Ti(OiPr)4 adsorbed on fluorinated rutile TiO2(110), with 5.2 terminal F and 5.2 bridging F per nm², coverage 0.65 per nm², reacted: split into TiC9H21O3 (on F) and C3H7O (on Ti), 1 Ti-O bond opened / rev-vdW-DF2//r2SCAN+rVV10 (remark: not checked against measurements; depends on the slab's thickness; the surface is metastable, as it has a lower form; other products may be lower) / reactive adsorption energy from the gas (negative if exothermic): -1.46 eV
WF6 adsorbed on bare tetragonal SrTiO3(001), TiO2-ended, coverage 0.83 per nm², reacted: split into WOF5 (with O from the surface, on Ti) and F (on Sr and Ti), 1 W-F bond opened / ωB97M-V//r2SCAN+rVV10 (remark: not checked against measurements; the real surface's reconstruction is left out; other products may be lower) / reactive adsorption energy from the gas (negative if exothermic): -3.25 eV
MoO2Cl2 adsorption on GaAs(110) bearing Ga–OH and As–H terminations, one per top atom, coverage 0.74 per nm², reacted: split into MoO3Cl (with O from the surface, unbound) and Cl (on Ga), 1 Mo-Cl bond opened / RPBE-D3//r2SCAN+rVV10 (remark: not checked against measurements; the surface is metastable, as it has a lower form; other products may be lower) / reactive adsorption energy from the gas (negative if exothermic): -1.70 eV
acetic acid adsorbed on amorphous Ta2O5 with 4.7 OH per nm², coverage 0.79 per nm², reacted: split into C2H3O2 (on Ta) and H (on O), 1 O-H bond opened / HSE06-D3//r2SCAN+rVV10 (remark: not checked against measurements; one small patch, and a learned potential made the glass; the surface is metastable, as it has a lower form; other products may be lower) / reactive adsorption energy from the gas (negative if exothermic): -1.50 eV
Cl2 adsorbed on the clean Pd(111) surface, coverage 0.95 per nm², reacted: split into 2 × Cl (on Pd), 1 Cl-Cl bond opened / rev-vdW-DF2 (remark: the same calculation in r2SCAN+rVV10 missed its lab check) / reactive adsorption energy from the gas (negative if exothermic): -3.65 eV
WF6 adsorbed on fluorinated wurtzite ZnO(0001), with 5.6 bridging F per nm², coverage 0.92 per nm², reacted: split into WF5 (on O and Zn) and F (on Zn), 1 W-F bond opened / rev-vdW-DF2//r2SCAN+rVV10 (remark: not checked against measurements; the slab has an unscreened polarization field; other products may be lower) / reactive adsorption energy from the gas (negative if exothermic): -1.47 eV
NO adsorbed on Ge(100)-(2×1), with one H on each dimer atom, coverage 0.78 per nm², reacted: its N on 2 Ge, inserted into a surface bond, and in the surface 1 Ge-Ge bond opened / RPBE-D3//r2SCAN+rVV10 (remark: not checked against measurements; other products may be lower) / reactive adsorption energy from the gas (negative if exothermic): -0.46 eV
CF2 adsorbed on InP(100)-(2×2), ending in P dimers with one H each, coverage 0.72 per nm², reacted: its C on 2 P, inserted into a surface bond, and in the surface 1 P-P bond opened / RPBE-D3//r2SCAN+rVV10 (remark: not checked against measurements; other products may be lower) / reactive adsorption energy from the gas (negative if exothermic): -1.90 eV
B2H6 adsorbed on bare hexagonal La2O3(0001), coverage 0.83 per nm², reacted: 1 of its B on 1 O, 3 of its H on 1 La, 1 of its B on 1 La, rearranged, and in the adsorbate 1 B-H bond opened / RPBE-D3//r2SCAN+rVV10 (remark: not checked against measurements; other products may be lower) / reactive adsorption energy from the gas (negative if exothermic): -1.38 eV
Cl2 on θ-TaN(0001) carrying a complete NH overlayer in the lattice sites of the next N layer, coverage 1.12 per nm², reacted: split into 2 × Cl (unbound), 1 Cl-Cl bond opened / r2SCAN+rVV10 (remark: not checked against measurements; an idealized termination; other products may be lower) / reactive adsorption energy from the gas (negative if exothermic): -1.47 eV
MoCl5 on amorphous Al2O3 with fluorine at 7.2 per nm², coverage 0.90 per nm², reacted: split into MoCl4 (on Al and O) and Cl (on Al), 1 Mo-Cl bond opened / ωB97M-V//r2SCAN+rVV10 (remark: not checked against measurements; one small patch, and a learned potential made the glass; the surface is metastable, as it has a lower form; other products may be lower) / reactive adsorption energy from the gas (negative if exothermic): -1.92 eV
AlEt3 adsorbed on fluorinated rutile SnO2(110), with 4.7 terminal F and 4.7 bridging F per nm², coverage 0.78 per nm², reacted: its Al on 2 F, rearranged, and in the adsorbate 1 Al-C bond opened and 1 C-C bond formed / rev-vdW-DF2//r2SCAN+rVV10 (remark: not checked against measurements; electrons probably enter the slab's conduction band, so it's sensitive to the cell and method; depends on the slab's thickness; counts from the monomer, though the vapour can be largely dimers) / reactive adsorption energy from the gas (negative if exothermic): -5.02 eV